Computed values

ordered CaTe0.5Se0.5 (P4/mmm) was studied in r2SCAN, where its theoretical band gap equals 2.1 eV.